First-principles data

Calculations on a (110)-oriented surface of CuIn4 (space group Ccce, orthorhombic) (thickness t = 11.0 Å) with r2SCAN+rVV10 yield a workfunction of 4.2 eV.

Calculations on a (110)-oriented surface of ordered Ta0.25Nb0.75 (space group Fm-3m, cubic) (thickness t = 6.9 Å) with GGA-PBE yield a workfunction of 4.8 eV.

With GGA-PBEsol, we obtain for a (010)-oriented surface of MnP-type zirconium monotelluride (thickness t = 9.3 Å) a workfunction of 3.7 eV.

Calculations on the (100) surface of TiFeB2 (space group Pmn21) (6.0 Å film) with GGA-PBE (remark: not the ground state) yield a workfunction of 4.3 eV.

With GGA-PBEsol, we obtain for a (010) slab of WMo2 (around 9 Å thick, {110} surface in the parent cubic setting, substitutional Ta on the outermost Mo sites) a workfunction of 4.9 eV.

With LDA, we obtain for the (110) surface of antifluorite Mg2Sn (space group Fm-3m) (11.9 Å film) a workfunction of 4.1 eV.

With GGA-PBE, we obtain for a (100)-oriented surface of RuRh5 (space group C2/m, monoclinic) (thickness t = 22.7 Å) a workfunction of 4.9 eV.

With GGA-PBEsol, we obtain for a (110)-oriented surface of GeNiSi (space group F-43m, cubic) (thickness t = 4.0 Å) a workfunction of 4.6 eV.

With GGA-PBE, we obtain for the (100) surface of VCoSi (space group Pnma) (8.9 Å film) a workfunction of 4.8 eV.

Calculations on a (100)-oriented surface of AuCuSn8 (space group C222, orthorhombic) (thickness t = 10.0 Å) with r²SCAN yield a workfunction of 4.4 eV.

With revPBE, we obtain for a neutral lithium vacancy defect (v(Li)) in a sheet of lithium hydroxide (24-atom supercell) a workfunction of 4.9 eV.

With GGA-PBE, we obtain for a (100)-oriented surface of Cu2ZnPbS4 (space group I-4, tetragonal) (thickness t = 13.9 Å) a workfunction of 5.4 eV.

Calculations on a (110)-oriented surface of Ti2PdZn (space group P4/mmm, tetragonal) (thickness t = 9.0 Å) with GGA-PBE yield a workfunction of 4.5 eV.

With GGA-PBE, we obtain for a (001)-oriented surface of rock-salt hafnium nitride (space group Fm-3m, cubic) (thickness t = 11.2 Å) a workfunction of 2.2 eV. In experiments on HfN (Fm-3m), the work function is 3.7 eV.

With WC, we obtain for a (010) film of InSn (about 10 Å thick ({110} on the underlying cubic axes), with Al for the outermost In) a workfunction of 3.9 eV.

Calculations on a (100)-oriented surface of PtNiSi2 (space group Pmn21, orthorhombic) (thickness t = 5.3 Å) with GGA-PBE yield a workfunction of 4.7 eV.